Computed values

the orthorhombic intermetallic Sr₂Sn(100) surface (Pnma, orthorhombic) (outermost layer Sr, subsurface Sr and 2 Sn, from the bulk band edges) was studied in r2SCAN, where its valence band maximum below the vacuum level equals 2.29 eV.
Within r2SCAN, a Si substitutional paired with a Ge substitutional in cubic carbon (Fd-3m, cubic) is found to have a trap level Et − Ev (1+/0) of 0.07 eV.
Within r²SCAN with HSE06 band edges, a Sn dopant on an In site in tetragonal intermetallic RuIn₃ (P4₂/mnm, tetragonal) (site 8j at 0.34 0.34 0.26) is found to have a trap level Et − Ev (1+/0) of 0.54 eV and a trap depth Ec − Et (1+/0) of 0.02 eV.
Within r²SCAN with HSE06 band edges, interstitial Cu in cristobalite-type BPO4 (I-4) (remark: further charges may be stable) is found to have a spectral width of the emission at T = 300 K (h⁺ capture, initial q = -1) of 0.86 eV.